r²SCAN on r²SCAN+rVV10 geometries run on α-cristobalite SiO2(101) surface with 4.9 single silanol groups per nm², surface O atom (bonded to Si, and to Hf of the adsorbate; 0.3 Å below the adsorbate-free surface's top heavy atom) beside the adsorbed product of the step O-H* + Hf(MeCp)2Me(OMe) → O-Hf(MeCp)Me(OMe)* + MeCpH, coverage 0.61 × 10¹⁴ cm⁻² (remark: the product may have lower forms) finished: Bader charge on O in the ground state = -1.47 e, Bader charge of O with the core hole (hole charge included) = -0.83 e
r2SCAN meta-GGA run on anatase (TiO2), Zn-for-Ti substitution, in the q = -2 charge state finished: O Bader charge (mean of 4 atoms, 2.0 Å from defect centre) = -1.14 e, O Bader charge (mean of 2 atoms, 2.2 Å from defect centre) = -1.15 e, Ti Bader charge (mean of 4 atoms, 3.0 Å from defect centre) = 2.33 e, Ti Bader charge (mean of 4 atoms, 3.7 Å from defect centre) = 2.32 e, Bader effective charge of an individual O atom at a distance of 3.9 Å from the defect center = -1.17 e
r²SCAN on r²SCAN+rVV10 geometries run on hydroxylated monoclinic ZrO2 (-111) facet with 4.5 μ-OH groups per nm², surface O atom (bonded to H and Zr, and to Zr of the adsorbate; 0.2 Å above the adsorbate-free surface's top heavy atom) beside the adsorbed product of the step (O)2Zr(NMe2)2* + H2O → (O)2Zr(NMe2)(OH)* + HNMe2 (earlier: Zr(NMe2)4 binds at O-H and loses NMe2 as HNMe2, then the grafted group loses NMe2 as HNMe2 to another O-H), coverage 0.75 × 10¹⁴ cm⁻² (remark: the product may have lower forms) finished: Bader charge on O in the ground state = -1.31 e, Bader charge of O with the core hole (hole charge included) = -0.83 e
r2SCAN meta-GGA run on zincite (ZnO), Ru-for-Zn substitution, in the q = +2 charge state finished: O Bader charge (mean of 3 atoms, 1.9 Å from defect centre) = -1.10 e, Bader effective charge of an individual O atom at a distance of 2.1 Å from the defect center = -1.19 e, Bader effective charge of an individual O atom at a distance of 2.2 Å from the defect center = -1.21 e, Zn Bader charge (mean of 3 atoms, 3.0 Å from defect centre) = 1.27 e, Zn Bader charge (mean of 3 atoms, 3.3 Å from defect centre) = 1.28 e, Zn Bader charge (mean of 4 atoms, 3.4 Å from defect centre) = 1.28 e
r²SCAN on r²SCAN+rVV10 geometries run on a-InGaZnO4 functionalized with OH at 6.9 groups/nm², surface O atom (bonded to 2 H and 2 Zn; donating an H bond to F, donating an H bond to O; 0.1 Å below the adsorbate-free surface's top heavy atom) beside intact adsorbed WF6, coverage 0.86 × 10¹⁴ cm⁻² (remark: one small patch, and a learned potential made the glass; the surface is metastable, as it has a lower form; a bond of the surface opens) finished: Bader charge on O in the ground state = -1.66 e, Bader charge of O with the core hole (hole charge included) = -1.10 e
r2SCAN meta-GGA run on monoclinic Ga2O3, Si-for-Ga substitution, charge state +1, at the Ga site coordinated by 4 O at 1.84–1.87 Å finished: Bader effective charge of an individual O atom at a distance of 1.6 Å from the defect center = -1.50 e, O Bader charge (mean of 3 atoms, 1.7 Å from defect centre) = -1.49 e, Ga Bader charge (mean of 2 atoms, 3.0 Å from defect centre) = 1.92 e, Ga Bader charge (mean of 5 atoms, 3.3 Å from defect centre) = 2.00 e, O Bader charge (mean of 3 atoms, 3.3 Å from defect centre) = -1.30 e, Bader effective charge of an individual O atom at a distance of 3.4 Å from the defect center = -1.29 e
r²SCAN on r²SCAN+rVV10 geometries run on hydroxylated α-Al2O3(0001) termination with 15.3 μ-OH/nm², surface O atom (bonded to 2 Al, and to Hf of the adsorbate; accepting an H bond from O; 0.1 Å above the adsorbate-free surface's top heavy atom; one of 2 alike) beside the adsorbed product of the step O-H* + O-Hf(OH)3* → (O)2Hf(OH)2* + H2O (earlier: HfCl4 binds at O-H and loses Cl as HCl, then H2O replaces the grafted group's Cl with OH, releasing HCl (three times)), coverage 0.73 × 10¹⁴ cm⁻² (remark: the product may have lower forms) finished: Bader charge on O in the ground state = -1.46 e, Bader charge of O with the core hole (hole charge included) = -0.85 e, spread of the O 1s initial-state shifts across like atoms (highest minus lowest) = 0.06 eV
r²SCAN on r²SCAN+rVV10 geometries run on hydroxylated monoclinic HfO2(-111), with 2.3 terminal OH and 2.3 bridging OH per nm², surface O atom (bonded to 2 H and Hf; 0.5 Å above the adsorbate-free surface's top heavy atom) beside intact adsorbed CoCp(CO)2, coverage 0.76 per nm² (remark: a bond of the surface opens; less sure, as electrons probably drifted into a level that the hole pulls down) finished: Bader charge of O with the core hole (hole charge included) = -0.99 e
r²SCAN on r²SCAN+rVV10 geometries run on clean Si(100)-p(2×2) surface with asymmetric dimers, O atom (bonded to H and C) of intact adsorbed CF3COOH, coverage 0.85 × 10¹⁴ cm⁻² (remark: at best metastable, as a reacted form is lower) finished: Bader charge on O in the ground state = -1.20 e, Bader charge of O with the core hole (hole charge included) = -0.72 e, Bader electrons gained by the adsorbate upon core-hole creation (overestimates the charge transfer) = 0.26
r²SCAN on r²SCAN+rVV10 geometries run on bare Ge(100), with buckled dimers (p(2×2)), O atom (in CO; bonded to C) of reacted Mo(CO)6 (split into C5MoO5 (on Ge) and CO (on Ge)), coverage 0.78 per nm² (remark: other products may be lower; less sure, as electrons probably drifted into a level that the hole pulls down) finished: Bader charge of O with the core hole (hole charge included) = -0.69 e, Bader electrons gained by the adsorbate upon core-hole creation (overestimates the charge transfer) = 0.73
r2SCAN meta-GGA run on hexagonal La2O3 (P-3m1, trigonal), H–H defect pair (H_i–H_i), charge state +2, at the O site coordinated by 4 La at 2.37–2.45 Å finished: Bader effective charge of an individual O atom at a distance of 0.3 Å from the defect center = -1.39 e, Bader effective charge of an individual La atom at a distance of 2.1 Å from the defect center = 2.04 e, O Bader charge (mean of 2 atoms, 2.6 Å from defect centre) = -1.42 e, La Bader charge (mean of 3 atoms, 2.7 Å from defect centre) = 2.08 e, Bader effective charge of an individual O atom at a distance of 3.2 Å from the defect center = -1.42 e, Bader effective charge of an individual O atom at a distance of 3.4 Å from the defect center = -1.37 e
r²SCAN on r²SCAN+rVV10 geometries run on Ru(0001), with a quarter layer of O in hcp hollows (2×2), O atom (bonded to C, and to Ru of the surface) of intact adsorbed CO2, coverage 0.99 per nm² finished: Bader charge on O in the ground state = -1.15 e, Bader charge of O with the core hole (hole charge included) = -0.71 e, Bader electrons gained by the adsorbate upon core-hole creation (overestimates the charge transfer) = 0.48
r²SCAN on r²SCAN+rVV10 geometries run on H:Si0.5Ge0.5(100)-(2×1) with both atoms of every dimer singly H-terminated, O atom (in O3Ru; bonded to Ru; one of 2 alike) of reacted RuO4 (split into O3Ru (on Ge and Si) and O (on Si)), coverage 0.82 × 10¹⁴ cm⁻² (remark: one random arrangement of the alloy; other products may be lower; less sure, as electrons probably drifted into a level that the hole pulls down) finished: Bader charge of O with the core hole (hole charge included) = -0.54 e, Bader electrons gained by the adsorbate upon core-hole creation (overestimates the charge transfer) = 0.72
r²SCAN on r²SCAN+rVV10 geometries run on Ir(111), with a quarter layer of O in fcc hollows (2×2), surface O atom (bonded to Ir, and to Si of the adsorbate; 0.8 Å above the adsorbate-free surface's top heavy atom) beside intact adsorbed SiF2, coverage 0.98 per nm² (remark: a bond of the surface opens) finished: Bader charge on O in the ground state = -1.24 e, Bader charge of O with the core hole (hole charge included) = -0.82 e
r2SCAN meta-GGA run on W(001)/o-Hf0.5Zr0.5O2/W(001) heterostructure with excess O at an areal density of 6.0 nm⁻², O atom (bonded to 1 W at 1.85 Å and 1 Hf at 1.95 Å with an angle of 127°; 2.7 Å from the defect's centre; 1.5 Å into the orthorhombic Hf0.5Zr0.5O2 from the electrode's outer plane that the polarization points away from) at F on O's site (1.9 Å into the orthorhombic Hf0.5Zr0.5O2 from the electrode's outer plane that the polarization points away from) in a stack (remark: one small model of the interface; the stack has a lower, rebuilt form) finished: Bader charge on O in the ground state = -1.20 e, occupancy gain of the atom carrying the core hole (states within about ±1 eV of E_F) = -0.01
r2SCAN meta-GGA run on Al (Fm-3m), cleavage through a sheet of interstitial O in the (111) plane, 3.63 O per nm² or 1 per 4 primitive cells of the plane, neutral cell, cut between atomic planes 2.30 Å apart, with O in the crystal before cleaving finished: QTAIM atomic charge q(O) = -1.88 e, shortest O-Al interatomic distance = 1.853 Å, dilation normal to the plane of the sheet = 0.20 Å
r2SCAN meta-GGA run on rutile SnO2 (P42/mnm), C on O's site, charge +2 (remark: the vacancy's electrons may be shared out unevenly) finished: Bader effective charge of an individual O atom at a distance of 3.4 Å from the defect center = -1.27 e, Bader effective charge of an individual Sn atom at a distance of 3.5 Å from the defect center = 2.38 e, Bader effective charge of an individual O atom at a distance of 3.6 Å from the defect center = -1.27 e, Bader effective charge of an individual O atom at a distance of 3.7 Å from the defect center = -1.27 e, Bader effective charge of an individual O atom at a distance of 3.8 Å from the defect center = -1.27 e, O Bader charge (mean of 2 atoms, 4.0 Å from defect centre) = -1.27 e
r²SCAN on r²SCAN+rVV10 geometries run on gaseous octamethylcyclotetrasiloxane (OMCTS), O atom (bonded to 2 Si; one of 4 alike), single molecule in vacuum finished: Bader charge on O in the ground state = -1.64 e, Bader charge of O with the core hole (hole charge included) = -0.92 e
r2SCAN meta-GGA run on tetragonal GeO2, As–F defect pair (As_Ge–F_O), in the q = 0 charge state finished: O Bader charge (mean of 2 atoms, 2.9 Å from defect centre) = -1.29 e, Bader effective charge of an individual O atom at a distance of 3.0 Å from the defect center = -1.25 e, O Bader charge (mean of 2 atoms, 3.4 Å from defect centre) = -1.29 e, Bader effective charge of an individual O atom at a distance of 3.5 Å from the defect center = -1.29 e, Bader effective charge of an individual O atom at a distance of 4.4 Å from the defect center = -1.30 e
r²SCAN on r²SCAN+rVV10 geometries run on p(2×1)-O/Mo(110) (0.5 ML, threefold hollow), surface O atom (bonded to 3 Mo; level with the surface's top heavy atom; one of 8 alike) finished: Bader charge on O in the ground state = -1.08 e, Bader charge of O with the core hole (hole charge included) = -0.75 e
r2SCAN meta-GGA run on sinoite (Si2N2O), Al–vacancy defect pair (Al_Si–V_N), in the q = 0 charge state finished: Bader effective charge of an individual O atom at a distance of 3.0 Å from the defect center = -1.63 e, Bader effective charge of an individual N atom at a distance of 3.0 Å from the defect center = -2.29 e, Bader effective charge of an individual O atom at a distance of 3.2 Å from the defect center = -1.64 e, Bader effective charge of an individual Si atom at a distance of 3.4 Å from the defect center = 3.13 e, Bader effective charge of an individual Si atom at a distance of 3.5 Å from the defect center = 3.13 e, Bader effective charge of an individual Si atom at a distance of 3.7 Å from the defect center = 3.13 e
r²SCAN on r²SCAN+rVV10 geometries run on bare (111)-oriented copper surface, O atom (bonded to C, and to Cu of the surface; accepting an H bond from O) of intact adsorbed acetylacetone (enol), coverage 1.14 × 10¹⁴ cm⁻² finished: Bader charge on O in the ground state = -1.21 e, Bader charge of O with the core hole (hole charge included) = -0.77 e, Bader electrons gained by the adsorbate upon core-hole creation (overestimates the charge transfer) = 0.73
r2SCAN meta-GGA run on AlN (P6_3mc, hexagonal), O substituting for N at a prismatic stacking fault (PSF) on (11-20), 1/2[1-101] translation, in the +1 charge state finished: Q_Bader(O), site nearest the fault plane = -1.79 e, nearest-neighbour distance of O at the site closest to the fault plane = 1.878 Å, Bader charge on O in the bulk-like region far from the fault = -1.80 e, shortest bond length of O in the bulk-like region away from the fault = 1.954 Å
r²SCAN on r²SCAN+rVV10 geometries run on a-Ta2O5 functionalized with OH at 4.7 groups/nm², O atom (in Cl2HHfO; bonded to H and Hf; accepting an H bond from O) of the adsorbed product of the step O-HfCl3* + H2O → O-HfCl2(OH)* + HCl (earlier: HfCl4 binds at O-H and loses Cl as HCl), coverage 0.79 × 10¹⁴ cm⁻² (remark: one small patch, and a learned potential made the glass; the surface is metastable, as it has a lower form; the product may have lower forms) finished: Bader charge on O in the ground state = -1.30 e, Bader charge of O with the core hole (hole charge included) = -0.79 e, Bader electrons gained by the adsorbate upon core-hole creation (overestimates the charge transfer) = 0.20
r2SCAN meta-GGA run on HfZrO4 (Pc), C on O's site next to F on O's site, polar orthorhombic phase, Hf and Zr in alternate (001) planes, charge +1, on the O site with 2 Zr at 2.04 to 2.16 Å and 1 Hf at 2.13 Å and the O site with 2 Hf at 2.04 to 2.13 Å and 1 Zr at 2.17 Å finished: Bader effective charge of an individual O atom at a distance of 4.0 Å from the defect center = -1.30 e, Bader effective charge of an individual O atom at a distance of 5.0 Å from the defect center = -1.33 e, Bader effective charge of an individual O atom at a distance of 5.6 Å from the defect center = -1.32 e
r2SCAN meta-GGA run on tetragonal TiSrO3 (I4/mcm, tetragonal), vacancy on the Ti sublattice, charge -4, atom: O with 1 Ti at 1.78 Å and 4 Sr at 2.58 to 2.66 Å, 2.1 Å from the defect finished: ground-state Bader charge of O = -1.22 e, Bader charge difference Δq of O (defective minus pristine crystal) = 0.09 e